First-principles data

At the r²SCAN level, a (010)-oriented surface of NbTi₃C₄ in Cmmm, #65 shows a surface energy of 1.68 J/m².
At the r2SCAN+rVV10 level, a (310)-oriented surface of Zn₂HgSeS₂ in Cmc2₁, #36 shows a surface energy of 0.47 J/m².
At the r2SCAN+rVV10 level, LaBaF₅ in C2/c, #15 shows a shear modulus of 22 GPa and a Young's modulus of 59 GPa.
At the PBEsol+DMFT at 600 K with a fixed double counting level, RhFeCa₂O₆ in P2₁/c, #14 (double counting: fixed, bands: pbesol, kelvin: 600) shows a magnetic ions' share of the states at the poorer edge of the gap by DMFT, taken as 0 if there is no gap or a wide band sets it of 0.00 %.
At the r²SCAN level, Ir₃Ti₄ in I4/mmm, #139 shows a bulk modulus of 213 GPa.
At the r²SCAN level, B2 IrAl in Pm-3m shows a shear modulus of 131 GPa and a Young's modulus of 335 GPa.
At the LDA level, MgPd2Sn2 in P-3m1 (compare: elements) shows a calculated band gap in LDA of 0.00 eV.
At the r²SCAN level, ZnCu₆Si in Fm3̄m, #225 shows a formation energy of -0.06 eV per atom.